DFT results

MACE-MPA-0 (machine-learned potential) predicts that KCaBiI6 (No. 149) has a GH of 3.08 GPa, a polycrystalline Young's modulus (Hill) of 8.18 GPa, an elastic tensor component C11 of 17.11 GPa, an elastic tensor component C12 of 9.10 GPa, an elastic tensor component C13 of 4.75 GPa and an elastic tensor component C33 of 7.67 GPa.